| crystal | symmetry | case | method | result |
|---|---|---|---|---|
| Ge4S3Se | No. 2 | tungsten substitutional on germanium, alloy with ordered site occupancy, 2i crystallographic site with 3 adjacent sulfur atoms, 2.44 Å away on average | DD-RSH-CAM | W–S nearest-neighbour bond length for charge +1 2.42 Å; off-center distance of the W dopant, charge state +1 0.80 Å; W–S nearest-neighbour bond length for charge 0 2.42 Å; off-center distance of the W dopant, charge state 0 0.85 Å; W–S nearest-neighbour bond length for charge -1 2.42 Å; off-center distance of the W dopant, charge state -1 0.89 Å |
| Ge4Se3S | P-1 | interstitial W, an ordered alloy | DD-RSH-CAM | W–S nearest-neighbour bond length for charge -3 2.36 Å |